Simulation summary

- amorphous InGaZnO4, Zn atom (bonded to 5 O; 3.25 Å from the defect) at interstitial H (charge -1; as H on metal; nearest metals Ga at 1.6 Å, In at 2.1 Å, In at 2.7 Å, Zn at 3.3 Å and In at 3.4 Å): DFT-r2SCAN (remark: not checked against measurements; a learned potential made the glass; usually not the lowest form at this charge; without the cell's charged background, about 0.2 eV higher per unit of positive charge; with the core hole its sign may differ) initial-state Zn 1s binding-energy shift (relative to its element's mean in the defect-free film) -0.07 eV, initial-state Zn 1s binding-energy shift (relative to the same atom without the defect) 0.13 eV